r2SCAN+U gives Al3CrO6 (space group R-3) a calculated smallest direct gap of 4.06 eV.

r²SCAN gives BaSrZrO4 (space group Pbcm) a density of 5.57 g/cm^3, a signed distance to the hull of all other phases (positive above) of 33 meV/atom and a cohesive energy per atom of 6.37 eV per atom.

PBEsol+DMFT at 600 K with a fixed double counting gives B20 iron monosilicide (double counting: fixed, bands: pbesol, kelvin: 600) a magnetic-ion contribution to the states at the poorer edge of the DMFT gap (0 if there is no gap or a wide band sets it) of 0.00 %.

HSE gives Cs2Fe2HfO11P2 (space group R3) an atomic volume of 17.3 Å³/atom.

r²SCAN predicts that BCr3Fe3P2 (space group P-62m) has a bulk modulus B of 176 GPa.

r²SCAN predicts that Mn3Pd (space group P-4m2) has a density of 7.61 g/cm^3, a signed distance to the hull of all other phases (positive above) of 4 meV/atom, a cohesive energy per atom of 3.71 eV per atom and a density of states at the Fermi level of 0.58 per eV per atom.

r²SCAN gives TlPr2MnTe5 (space group C2/m) a density of 5.93 g/cm^3 and a signed distance to the hull of all other phases (positive above) of 102 meV/atom.

r2SCAN+rVV10 predicts that GeS8V4 (space group F-43m) (remark: the magnetic order is undecided) has a total magnetic moment per atom of 0.00 μB/atom.

r2SCAN+U gives O3TiV (space group R3c) a largest site-resolved magnetic moment of 1.96 Bohr magnetons, a saturation magnetization of 0.00 T and an energy of the lowest non-ferromagnetic order relative to the ferromagnetic state of -58 meV per magnetic atom.

r²SCAN predicts that C2CaCo2Y (space group P-4m2) has a density of 4.76 g/cm^3, a signed distance to the hull of all other phases (positive above) of 114 meV/atom, a cohesive energy per atom of 5.30 eV per atom and a density of states at the Fermi level of 0.51 per eV per atom.

r²SCAN gives manganese diselenide (space group Pnnm) a calculated electronic band gap of 0.00 eV.

r²SCAN predicts that Cu3ScO6 (space group P-3m1) has a total magnetic moment per atom of 0.00 μB/atom.

r2SCAN+rVV10 gives Al3Bi4Ta3 (space group C2/m) a total magnetic moment per atom of 0.00 μB/atom.

r²SCAN gives Ni7Fe10TiO24 (space group C2/m) an E_form of -1.59 eV per atom.

r²SCAN predicts that Mn3AsPo2 (space group P63/mmc) has an E_form of -0.25 eV per atom.

r²SCAN predicts that Al2GaO6Sc (space group Pna2_1) has a density of 4.28 g/cm^3 and a cohesive energy per atom of 6.17 eV per atom.